First-principles data

ordered CdSe0.5Te0.5 (P-4m2), (001) in-plane biaxial strain of -2.4%, no out-of-plane cell relaxation / bond-order (force field) / lowest q = 0 optical phonon frequency ν_opt (minus sign if imaginary) 80.97 1/cm
L12 PdCu3 (Pm-3m), +1% isotropic strain within the (001) plane / PET-OMat-S (machine-learned potential) / lowest q = 0 optical phonon frequency ν_opt (minus sign if imaginary) 139.7 1/cm
3C-SiC (F-43m), +4.5% biaxial strain in the (001) plane / DFT (PBEsol) / lowest q = 0 optical phonon frequency ν_opt (minus sign if imaginary) 728.5 1/cm / mean electronic dielectric constant ε∞ 7.325 / directionally averaged long-wavelength refractive index 2.706 / ne − no -0.059 [measured: unstrained SiC (3C, F-43m): electronic permittivity 6.52 (index squared extrapolated to zero photon energy, refractive index extrapolation), refractive index 2.7 (at 500 nm); unstrained SiC (hexagonal (synthetic moissanite), P63mc): size of the birefringence 0.043 (single crystal, at 589 nm)]
GaAl2NAs2 (P3m1) / PET-MAD-S 1.6 (machine-learned potential) / lowest q = 0 optical phonon frequency ν_opt (minus sign if imaginary) 63.65 1/cm
PbMgSeTe (P3m1) / PET-OMat-S (machine-learned potential) / lowest q = 0 optical phonon frequency ν_opt (minus sign if imaginary) 30.10 1/cm
ordered Ge0.5Sn0.5Te2, sheet / PET-OMAD-S (machine-learned potential) / lowest q = 0 optical phonon frequency ν_opt (minus sign if imaginary) 30.74 1/cm
Ga6PN5 (P31m), +1% isotropic strain within the (0001) plane / DFT (PBEsol) / lowest q = 0 optical phonon frequency ν_opt (minus sign if imaginary) 120.5 1/cm
Cu2ScAlO4 (P-3m1) / r2SCAN+rVV10 / lowest q = 0 optical phonon frequency ν_opt (minus sign if imaginary) 60.27 1/cm
Nb2S5 (C2) / MACE-MPA-0 (machine-learned potential) / lowest q = 0 optical phonon frequency ν_opt (minus sign if imaginary) 35.62 1/cm
Sn2GeSiO8 (P-4m2) / PET-OMat-S (machine-learned potential) / lowest q = 0 optical phonon frequency ν_opt (minus sign if imaginary) -146.5 1/cm
ordered InAs0.5Sb0.5 (P-4m2), at p = 1.5 GPa / SevenNet-l3i5 (machine-learned potential) / lowest q = 0 optical phonon frequency ν_opt (minus sign if imaginary) 33.57 1/cm
ordered SnSe0.2Te0.8 (I4/mmm) / MACE-MPA-0 (machine-learned potential) / lowest q = 0 optical phonon frequency ν_opt (minus sign if imaginary) -67.37 1/cm
Li2NaAs (Fm-3m) / PET-OMAD-S+D3(BJ) (machine-learned potential) / lowest q = 0 optical phonon frequency ν_opt (minus sign if imaginary) 177.9 1/cm
titanium dioxide-B, at p = 6 GPa / PET-OMat-S (machine-learned potential) / lowest q = 0 optical phonon frequency ν_opt (minus sign if imaginary) 120.5 1/cm
ordered Cd0.5Hg0.5Se (P-4m2), +0.5% isotropic strain within the (001) plane / SevenNet-l3i5+D3(BJ) (machine-learned potential) / lowest q = 0 optical phonon frequency ν_opt (minus sign if imaginary) 24.09 1/cm
NbSn3S8 (R-3m) / MACE-MPA-0 (machine-learned potential) / lowest q = 0 optical phonon frequency ν_opt (minus sign if imaginary) 41.56 1/cm